First-principles data

Crystal	Functional	Remark	Result
GeO2, doped with 10^19.8 cm⁻³ Al and 10^17.8 cm⁻³ Si, grown at 950 °C with anion share 1 and 10^0 bar of hydrogen	r²SCAN	hydrogen from H2 or its compound with the anion, whichever gives it the lower chemical potential	Fermi level at 300 K 0.0182 eV; acceptor level above the valence band maximum 0.112 eV; log10 of the compensating charge concentration in cm⁻³ 15.75; log₁₀ of the solubility C_sol in cm⁻³ 20.38; dopant supersaturation -0.185 eV
ZnO grown in a hydrogen ambient (10^0 bar, 1000 °C, anion share 1) with Na at a doping level of 10^17 cm⁻³ and given a post-growth anneal at 900 °C	r²SCAN	hydrogen from H2 or its compound with the anion, whichever gives it the lower chemical potential	Fermi level at 300 K 0.214 eV; acceptor level above the valence band maximum 0.234 eV; log₁₀ of the solubility C_sol in cm⁻³ 20.62; dopant supersaturation -1.46 eV
cubic GaN crystal with 10^15 magnesium atoms per cubic centimeter, grown at 1020 °C and anion share 1 in a hydrogen ambient of 10^0 bar and subsequently heat-treated at 975 °C	r²SCAN	hydrogen from H2 or its compound with the anion, whichever gives it the lower chemical potential	Fermi level at 300 K 0.297 eV; acceptor level above the valence band maximum 0.127 eV